First-principles data

## Ir in place of one Al atom in the top plane of the Al/Ir-terminated IrAl(110) surface
rev-vdW-DF2 results
height of Ir above the clean surface's top atoms: -0.04 Å
displacement of Ir from the lattice site: 0.04 Å
distance from Ir to the nearest Ir: 2.66 Å
distance from Ir to the nearest Al: 2.88 Å
Bader charge of Ir: -0.33 e
largest displacement of a host atom: 0.14 Å

## single iridium solute atom on a substitutional site 3.0 Å below the (100) surface of molybdenum
rev-vdW-DF2 results
height of Ir above the clean surface's top atoms: -3.04 Å
displacement of Ir from the lattice site: 0.01 Å
distance from Ir to the nearest Mo: 2.73 Å
Bader charge of Ir: -1.16 e
largest displacement of a host atom: 0.21 Å